[LC-ωPBE-D3(BJ)/SMD//B3LYP-D4] the aqueous cleavage of the Si-O bond of SiF3-OGa(OH)2(H2O) (a cluster model of a silicate of Ga) by HF2⁻, 3 further explicit waters, etchant at 1 mol/L, associative path (remark: this method missed its lab check; includes the metal's uptake of water; the metal may hold too few waters; forms with a further bridge, which can be much lower, were left out): Gibbs free energy of the fourth intermediate (adduct) relative to the separated reactants at 25 °C = -11.9 kJ mol⁻¹, relative free energy ΔG of the Si–O bond-breaking transition state TS5 at 25 °C (separated reactants taken as zero) = -7.5 kJ mol⁻¹, product-complex free energy at 25 °C, referenced to the free reactants = -17.1 kJ mol⁻¹
[PBE0-D3(BJ)/SMD//B3LYP-D4] Si-O bond breaking by acid hydrolysis (H3O⁺, aqueous) in the Si(OSiH3)F2-OSiH3 cluster model of SiO2, 1 further explicit water, etchant at 1 mol/L, associative path (remark: this method missed its lab check; with so few waters the separated reactants lie too high, so the etchant seems too reactive): Gibbs free energy of the fourth intermediate (adduct) relative to the separated reactants at 25 °C = 91.8 kJ mol⁻¹, G(fifth intermediate, adduct) − G(separated reactants) at 25 °C = 90.8 kJ mol⁻¹, Gibbs free energy of the fourth transition state (Si-O bond cleavage) relative to the separated reactants at 25 °C = 92.2 kJ mol⁻¹, product-complex free energy at 25 °C, referenced to the free reactants = 59.8 kJ mol⁻¹
[ωB97M-V/C-PCM//B3LYP-D4] rupture of the Si–N linkage upon OH⁻ attack on Si(NH2)(OH)2–NH2 (a molecular model of silicon nitride) in aqueous media, 3 further explicit waters, etchant at 1 mol/L, associative path (remark: this method missed its lab check): Gibbs free energy of the fourth intermediate (adduct) relative to the separated reactants at 25 °C = 12.6 kJ mol⁻¹, Gibbs free energy of the fourth transition state (Si-N bond cleavage) relative to the separated reactants at 25 °C = 10.4 kJ mol⁻¹